Calculated properties

Task: estimate the HISS result for an O vacancy with added S near the interface of amorphous SiO2 on amorphous InGaZnO4 (model 2) (1.2 Å into the amorphous InGaZnO4 from interface 1) (remark: one site in one model; a metastable level in HSE06; includes a wider rearrangement of the stack; the same calculation in HSE06 missed its lab check).
Answer: Fermi level above the amorphous InGaZnO$_4$ VBM at which charge states +1 and 0 have equal formation energy 1.08 eV

Task: estimate the HISS result for oxygen vacancy near the a-Al$_2$O$_3$/a-InGaZnO$_4$ interface (z = 0.2 Å into amorphous InGaZnO$_4$, with z = 0 at interface 1) (remark: one site in one model; the glass itself may hold the carrier; a lower structure may be missing; the same calculation in HSE06 missed its lab check).
Answer: Fermi level above the amorphous InGaZnO$_4$ VBM at which charge states +2 and 0 have equal formation energy 3.33 eV